Q: What does optB88-vdW//rev-vdW-DF2 give for the reaction Ir(CH2CHCHCH2)(Cp)* → Ir(cyclo[CCHCHCHCH])(CH2CHCHCH2)* + H* on Ir(111) (remark: this method puts whole depositions too far uphill)?
A: The reaction energy with each species adsorbed separately is -2.90 eV.

Q: What does r2SCAN on HSE06 geometries give for the N-Au pair (N_{Si}–Au_{Si}) in silicon-I (charge 0, spin 1, about C3v symmetry, nucleus: Si with 3 Si at 2.34 Å and 1 Au at 2.41 Å, 2.41 Å from the atom with the most spin, mean of 3 alike) (remark: the ground state is unsure; the isotropic part lacks core polarization)?
A: The Fermi-contact hyperfine coupling a for silicon-29 is -51.2 MHz and the axial spin-dipolar term b of the ²⁹Si A-tensor (A∥ = a_iso + 2b) is -14.5 MHz.

Q: What does CCSD(T)//ωB97X-D3(BJ) give for the ZnCl(OH2) + Cl⁻ channel of DEA to gaseous ZnCl2(OH2) (remark: not checked against measurements)?
A: The thermodynamic threshold (T = 0 K) is 1.12 eV.

Q: What does r2SCAN+rVV10//rev-vdW-DF2 give for SiH3I_ad → SiH3_ad + I_ad on IrSi (011) (Si-terminated, axes b < a < c) (remark: not checked against measurements)?
A: The reaction energy with each species adsorbed separately is -1.89 eV.

Q: What does r2SCAN+rVV10 give for the reaction O-H* + Ru(tmm)(CO)3 → O-Ru(CO)3(tmm·H)* (Ru(tmm)(CO)3 = tricarbonyl(trimethylenemethane)ruthenium) at a full inhibitor layer of (dimethylamino)dimethyl(octyl)silane (bound by SiMe2(nOct)(NMe2) + H* → SiC10H23* + C2H7N; 0.7 per nm²) on methylated amorphous SiO2 as a model for SiOCH, with 2.8 Si–CH3 nm⁻² and 1.4 OH nm⁻² (simulation cell cross-section 1.45 nm²) (remark: one patch of a glass that a learned potential made; the slab may have a lower form)?
A: The transition-state Bader charge of the reacting O atom is -1.45 e, the transition-state Bader charge of the reacting H atom is 0.51 e, the transition-state Bader charge of the reacting Ru atom is 0.99 e and the transition-state Bader charge of the reacting C atom is -0.18 e.

Q: What does HSE06-D3(BJ)//r2SCAN+rVV10 give for the reaction Hf* + 4 Cl* + 2 H2(g) → Hf vacancy + HfH2Cl2(g) + 2 HCl(g) at a top Hf atom (originally bonded to 4 O and 3 Cl) on chlorinated (-111) facet of m-HfO2 carrying 9.2 Cl per square nanometre (1.31 nm^2 surface supercell) (remark: r2SCAN+rVV10 missed its lab check on which materials etch; includes the strain of a crowded layer; may include a rearrangement of the surface)?
A: The overall reaction energy per removed atom is 5.85 eV.

Q: What does r2SCAN on HSE06 geometries give for Fe on Si's site in 4H-SiC (P63mc) (4H polytype, charge -1, spin 5/2, on the hexagonal site of Si, about C3v symmetry, nucleus: Si with 4 C at 1.84 to 1.90 Å, 3.08 Å from the atom with the most spin, mean of 6 alike)?
A: The spin-up minus spin-down electron count in the atom's Voronoi cell is 0.023 electrons.

Task: estimate the r2SCAN+rVV10//rev-vdW-DF2 result for CH2C(C)CH* dissociation to CH2C(C)C* + H* at the (10-15) surface of ruthenium (remark: the same calculation in rev-vdW-DF2 missed its lab check).
Answer: activation energy (Ea) relative to the adsorbed reactant state 0.50 eV

Task: estimate the HSE06-D3(BJ)//r2SCAN+rVV10 result for the reaction [C2H3O2]* + Ru(acac)3 → acac* + [C2H3O2]Ru(acac)2 (Ru(acac)3 = tris(acetylacetonato)ruthenium) at a full inhibitor layer of acetic acid (bound by AcOH + NH2* → C2H3O2* + NH3; 4.3 per nm²), less one molecule per cell, on amorphous Si3N4 surface with 4.3 NH2 nm⁻² and 4.3 NH nm⁻² (simulation cell cross-section 1.16 nm²) (remark: not checked against measurements; its edge-sharing tetrahedra may be unusually reactive; one patch of a glass that a learned potential made; the slab has a lower form).
Answer: apparent barrier (transition state vs. separated reactants) 2.52 eV, Ea from the adsorbed state 3.74 eV, reaction energy with the products still adsorbed, referenced to the separated reactants 0.64 eV and overall reaction energy, separated reactants to separated products 0.78 eV

Task: estimate the ωB97M-V//ωB97X-D3(BJ) result for the gas-phase dissociative ionization e⁻ + SbH2(OiPr) → SbH(OiPr) + H⁺ + 2 e⁻ (remark: not checked against measurements).
Answer: thermodynamic threshold (T = 0 K) 16.15 eV

Q: What does rev-vdW-DF2//r2SCAN+rVV10 give for NH3 on an isolated monolayer of MoSe2 (adsorbed without dissociation, 0.66/nm²) (remark: not checked against measurements)?
A: The adsorbate binding energy Eb (more negative = stronger binding) is -0.16 eV.

Task: estimate the LAK + Landauer transport result for the (331) twin boundary in C54 TiSi2 (lattice parameters ordered a < b < c) (remark: the same calculation in r2SCAN missed its lab check on pure metals' clean boundaries).
Answer: areal resistance 1.86 fΩ m², average probability of electron reflection 55.0 % and area-normalized Landauer conductance 0.2952 ×10¹⁵ S/m²

Task: estimate the r2SCAN-D4//ωB97X-D3(BJ) result for the gas-phase dissociation GaH(NMe2)2 → GaH(NMe2) + NMe2 (remark: not checked against measurements).
Answer: BDE at 0 K 2.92 eV

Q: What does rev-vdW-DF2 give for SiCl adsorbed on Si-terminated HfSi(210) (axes b < c < a) (remark: this method missed its lab check; some starts fell apart, so it may be short-lived)?
A: The ΔEf (vs. SiH4(g), HCl(g), H2(g)) is -1.39 eV.

Task: estimate the PBE0-D3(BJ)//ωB97X-D3(BJ) result for dissociative ionization of gas-phase RuF(CO)2 by electron impact to give Ru(CO)2⁺ + F + 2e⁻ (remark: not checked against measurements).
Answer: thermodynamic threshold (T = 0 K) 12.23 eV

Q: What does RPBE//rev-vdW-DF2 give for the reaction Rh(Me-amd)(CO)2* + O* → Rh(Me-amd)(CO)* + CO2* on Rh(111) (Me-amd: N,N'-dimethylacetamidinate) (remark: the saddle is only one stage's, and another may be higher; DFT didn't follow the whole path)?
A: The activation barrier with respect to the separately adsorbed reactants is 1.45 eV.

Task: estimate the r2SCAN+rVV10 result for the reaction Si2H6(g) → SiH3* + SiH3* (dissociative adsorption) at the two atoms of one dimer (bare Ge and bare Ge) on H-terminated Si(001)-(2×1) except at the reaction site (periodic surface cell, 2.36 nm²) (remark: not checked against measurements).
Answer: adsorption energy before reaction (negative if bound) -0.43 eV and ΔE_rxn from the separated reactants to the product -2.25 eV

Task: estimate the r2SCAN on HSE06 geometries result for the H-H pair (H_{i}–H_{i}) in rutile (titanium dioxide) (charge 0, spin 1, about C1 symmetry, nucleus: O with 3 Ti at 1.89 to 2.04 Å and 1 H at 2.02 Å, 5.73 Å from the atom with the most spin).
Answer: quadrupolar coupling constant χ of oxygen-17 -1.16 MHz and spin-up minus spin-down electron count in the atom's Voronoi cell 0.010 electrons

Task: estimate the r2SCAN-D4//ωB97X-D3(BJ) result for the homogeneous gas reaction SiH2Cl2 + H → SiH2Cl + HCl (abstraction by H).
Answer: enthalpy change from reactants to products at 298 K 24.8 kJ mol⁻¹

Q: What does LAK + Boltzmann transport with a constant mean free path give for Cs7O (P-6m2) (r2SCAN structure) (remark: not checked against measurements)?
A: The Δρ⊥/ρ0 (orbital, averaged over three axes, Bλ = 100 T·nm) is 13 %, the Δρ⊥/ρ0 (orbital, averaged over three axes, Bλ = 1000 T·nm) is 200 %, the ordinary (orbital) longitudinal magnetoresistance averaged over three axes at a field–mean-free-path product of 100 T nm is 6.6 % and the ordinary (orbital) longitudinal magnetoresistance averaged over three axes at a field–mean-free-path product of 1000 T nm is 53 %.

Task: estimate the rev-vdW-DF2 result for the reaction SiClN(CH3)2* → N(CH3)2* + SiCl* on Si-terminated TiSi(210) (axes b < c < a) (remark: this method missed its lab check; the saddle has no imaginary mode on a rigid slab).
Answer: activation energy (Ea) relative to the adsorbed reactant state 1.05 eV

Task: estimate the r2SCAN meta-GGA result for an O atom (bonded to 1 In and 3 Zn; 3.05 Å from the defect) at an O vacancy (charge 0; the missing O was bonded to 1 In, 1 Ga and 2 Zn; nearest metals Ga at 1.7 Å, In at 1.8 Å, Zn at 1.9 Å, Zn at 2.8 Å and Zn at 2.9 Å) in amorphous indium gallium zinc oxide with an atomic ratio of In:Ga:Zn = 5:1:6 (remark: such values missed their lab check; a learned potential made the glass).
Answer: ¹⁷O QCC (C_Q) 1.49 MHz and electric field gradient asymmetry parameter 0.04

Q: What does CCSD(T)//ωB97X-D3(BJ) give for the gas-phase dissociative electron attachment e⁻ + BCl2I → BCl2⁻ + I (remark: not checked against measurements)?
A: The thermodynamic threshold (T = 0 K) is 1.93 eV.

Q: What does LAK + Landauer transport give for fcc Cu Σ5 (310)[001] symmetric tilt grain boundary with Ni segregant (substituted for Cu, areal solute concentration 1.24 atoms/nm²) (remark: the same calculation in r2SCAN missed its lab check on pure metals' clean boundaries; the solute hardly binds there; the solute's site lies off the boundary plane; may not be converged)?
A: The ΔγGB (specific resistance change from the clean GB) is 0.018 fΩ m², the areal resistance is 0.175 fΩ m², the average probability of electron reflection is 16.7 % and the area-normalized Landauer conductance is 0.9511 ×10¹⁵ S/m².